First-principles data

Task: estimate the r2SCAN+rVV10 result for cubic LiBr(100) grown on cubic GaSb(100).
Answer: ideal work of separation 0.206 J/m2, shortest interatomic distance across the interface 3.16 Å and interface dipole potential step ΔV -0.499 eV